alpha-Al2O3 in R-3c, La on Al's site next to Zr on Al's site, charge 0, spin 1/2, about C3 symmetry, nucleus: O with 3 Al at 1.81 to 1.94 Å and 1 La at 2.15 Å, 4.06 Å from the atom with the most spin, mean of 3 alike
functional: r²SCAN on HSE06 geometries
remark: in a test radical the isotropic part was over 25% off the all-electron value
isotropic ¹⁷O hyperfine coupling a: -2.24 MHz
axial ¹⁷O hyperfine coupling b (A∥ = a + 2b): -0.57 MHz